GGA-PBE gives rock salt titanium nitride(001) surface (Fm-3m, #225) (thickness t = 10.4 Å) a calculated band gap of 0.00 eV. Experimentally, bulk TiN (rock-salt (B1), Fm-3m) has a band gap of 0 eV (a metal, no gap). GGA-PBEsol gives Zr4Pd2O (Fd-3m) a formation energy of -1.23 eV per atom. GGA-PBE gives WC-type niobium nitride(11-20) surface (P-6m2, #187) (thickness t = 8.9 Å) a work function of 4.07 eV. Experimentally, NbN (phase not stated) has a work function of 3.92 eV. GGA-PBEsol predicts that BaRh2AsP (I4mm, #107) has a formation energy of -0.91 eV per atom. MEAM (force field) predicts that α-titanium(0001) surface (thickness t = 20.4 Å) has a surface energy of 2.14 J/m². Measurements on Ti (P63/mmc) find a mean surface energy of 1.7 J/m². HSE gives Ba3ZrSn2O9 (P-3m1, #164) a calculated band gap of 4.58 eV. GGA-PBEsol predicts that a Ta substitutional on vanadium (Ta(V)) in half-Heusler VCoSb (site fraction 1/8) has a lattice constant a of 5.772 Å, a mean distance from the doped site to its 4 nearest neighbours of 2.470 Å and a change in volume per atom of 1.335 %. r²SCAN+D3(BJ)-ATM gives ScCu3In2O6(010) surface (C2/m, #12) (thickness t = 14.8 Å) a surface energy of 1.21 J/m².